RuCo2NiSi8 in P4/mmm, No. 123, under 8 GPa pressure
functional: DFT (PBEsol)
relative change in volume ΔV/V0: -3.884 %

LiMg2Ga in Fm-3m, No. 225
functional: PBE+D3(BJ)
ΔEf: -0.22 eV atom⁻¹